Computed values

Within GGA-PBEsol, orthorhombic ruthenium sesquioxide in Cmcm, no. 63 is found to have a density of states within about 0.2 eV of the Fermi level of 0.699 states/eV per atom. Within WC, monoclinic AgSnGe2Te4 in P2/m, no. 10 (+1.5% strain applied along the [010] axis) is found to have a density of states within about 0.2 eV of the Fermi level of 0.464 states/eV per atom. PrScSb in I4/mmm was studied in HSE06, where its density of states within about 0.2 eV of the Fermi level equals 0.437 states/eV per atom, its spin polarisation near the Fermi level equals 55.09 % and its largest spin moment on one atom equals 2.363 μB. cubic TlCuF3 in Pm-3m, no. 221 was studied in GGA-PBEsol, where its density of states within about 0.2 eV of the Fermi level equals 0.354 states/eV per atom, its spin polarisation near the Fermi level equals -3.57 % and its largest spin moment on one atom equals 0.159 μB. Within LDA, monoclinic IrCu3 in C2/m, no. 12 is found to have a density of states within about 0.2 eV of the Fermi level of 0.676 states/eV per atom and a mean Fermi velocity of 3.807 10⁵ m/s. Within r2SCAN+D3(BJ), trigonal Sn2SSe3 in P3m1, no. 156 is found to have a density of states within about 0.2 eV of the Fermi level of 0.344 states/eV per atom. Within LDA, rhombohedral V2CrGaO6 in R3, no. 146 is found to have a density of states within about 0.2 eV of the Fermi level of 0.519 states/eV per atom, a spin polarisation near the Fermi level of 99.97 % and a largest spin moment on one atom of 2.139 μB. Within AM05, orthorhombic MgZr3Ir2NiGa2 in Amm2, no. 38 is found to have a density of states within about 0.2 eV of the Fermi level of 0.592 states/eV per atom. tetragonal V5Cr3 in P4/mmm, no. 123 was studied in GGA-PBEsol, where its density of states within about 0.2 eV of the Fermi level equals 1.140 states/eV per atom. tetragonal Ru2CoNiAl4 in P4mm, no. 99 was studied in r²SCAN, where its density of states within about 0.2 eV of the Fermi level equals 0.522 states/eV per atom. Within r²SCAN, Ag3InSnBi in R3 (+3% shear strain between [0001] and [1-100]) is found to have a density of states within about 0.2 eV of the Fermi level of 0.344 states/eV per atom. Within LDA, tetragonal ZrV2N in P4/nmm, no. 129 is found to have a density of states within about 0.2 eV of the Fermi level of 0.805 states/eV per atom. D022-TiNi3 was studied in optB88-vdW, where its density of states within about 0.2 eV of the Fermi level equals 0.748 states/eV per atom and its mean Fermi velocity equals 2.303 10⁵ m/s. Within GGA-PBEsol, BaFeGeO6 in P312 is found to have a density of states within about 0.2 eV of the Fermi level of 0.434 states/eV per atom, a spin polarisation near the Fermi level of 76.91 % and a largest spin moment on one atom of 1.726 μB. tetragonal Hf5P4 in I4/m, no. 87 was studied in HSE12s, where its density of states within about 0.2 eV of the Fermi level equals 0.445 states/eV per atom. tetragonal LaAg2Ga2 in I4/mmm, no. 139 was studied in WC, where its density of states within about 0.2 eV of the Fermi level equals 0.563 states/eV per atom. Within GGA-PBEsol, monoclinic La4As2SSe2 in C2/m, no. 12 (+2% strain along the [010] axis, no transverse cell relaxation) is found to have a density of states within about 0.2 eV of the Fermi level of 0.376 states/eV per atom, an energy relative to the unstrained cell of 3.088 meV/atom and a uniaxial stress, positive in tension of 1.845 GPa. Within r²SCAN, V2CrN in P63/mmc (remark: doubtful: a missing or small moment may come from starting with too little spin, or none) is found to have a density of states within about 0.2 eV of the Fermi level of 0.977 states/eV per atom. Within r2SCAN+rVV10, orthorhombic CrWN2 in Pmm2, no. 25 is found to have a density of states within about 0.2 eV of the Fermi level of 0.636 states/eV per atom and a mean Fermi velocity of 3.285 10⁵ m/s. tetragonal HfRh4In2Si in P4/mmm, no. 123 (biaxially strained by -1% in the (001) plane) was studied in GGA-PBEsol, where its density of states within about 0.2 eV of the Fermi level equals 0.458 states/eV per atom, its energy relative to the unstrained cell equals 1.982 meV/atom and its mean in-plane stress, positive in tension equals -1.995 GPa. Within PBEsol+SOC, tetragonal U2PtC2 in I4/mmm, no. 139 is found to have a density of states within about 0.2 eV of the Fermi level of 2.213 states/eV per atom, a largest spin moment on one atom of 0.842 μB and a largest orbital moment on one atom, in size of 0.773 μB. monoclinic PtCuZn4 in C2/m, no. 12 was studied in BEEF-vdW, where its density of states within about 0.2 eV of the Fermi level equals 0.301 states/eV per atom. Within GGA-PBEsol, η-AuSn4 in Ccce (+3.6% shear strain between [001] and [100]) is found to have a density of states within about 0.2 eV of the Fermi level of 0.443 states/eV per atom, an energy relative to the unstrained cell of 3.800 meV/atom and a shear stress of 1.296 GPa. Within MVS, LuRu2GeSi in I4mm (on the lattice of LaRu2GeSi) is found to have a density of states within about 0.2 eV of the Fermi level of 0.515 states/eV per atom. Within OFR2, orthorhombic ScNi2Pt2Au in Imm2, no. 44 (biaxially strained by +2.4% in the (001) plane) is found to have a density of states within about 0.2 eV of the Fermi level of 0.835 states/eV per atom. cubic Sr2HfMoO6 in Fm-3m, no. 225 (constrained to the Ba2HfMoO6 lattice) was studied in LDA, where its density of states within about 0.2 eV of the Fermi level equals 0.417 states/eV per atom and its largest spin moment on one atom equals 0.001 μB. Within r²SCAN, monoclinic PrVOSe2 in C2/m, no. 12 (biaxially strained by -1% in the (001) plane) is found to have a density of states within about 0.2 eV of the Fermi level of 0.255 states/eV per atom, a spin polarisation near the Fermi level of 88.10 % and a largest spin moment on one atom of 1.898 μB. tetragonal Fe4Ir in I4/m, no. 87 ((100)-plane biaxial strain: +2.4%, cell clamped out of plane) was studied in r²SCAN, where its density of states within about 0.2 eV of the Fermi level equals 0.475 states/eV per atom, its spin polarisation near the Fermi level equals -10.67 % and its largest spin moment on one atom equals 2.876 μB. Within GGA-PBEsol, orthorhombic HfSc2PdCu2Zn3 in Amm2, no. 38 is found to have a density of states within about 0.2 eV of the Fermi level of 0.740 states/eV per atom. Ti2V3Fe in R-3m was studied in HSE06, where its density of states within about 0.2 eV of the Fermi level equals 0.452 states/eV per atom, its shear modulus (Hill average) equals 80.07 GPa, its Young's modulus (Hill average) equals 211.3 GPa, its elastic constant C11 equals 289.5 GPa, its elastic constant C12 equals 138.7 GPa and its elastic constant C13 equals 143.5 GPa. orthorhombic Co2NiAgAl4 in Pmm2, no. 25 was studied in optB88-vdW, where its density of states within about 0.2 eV of the Fermi level equals 0.452 states/eV per atom and its largest spin moment on one atom equals 0.000 μB. orthorhombic ScRu2BP in Cmcm, no. 63 (constrained to the YRu2BP lattice) was studied in r²SCAN, where its density of states within about 0.2 eV of the Fermi level equals 0.505 states/eV per atom, its shear modulus (Hill average) equals 54.93 GPa, its Young's modulus (Hill average) equals 147.4 GPa, its Poisson's ratio (Hill average) equals 0.342, its longitudinal speed of sound in a polycrystal equals 5.979 km/s and its transverse speed of sound in a polycrystal equals 2.929 km/s.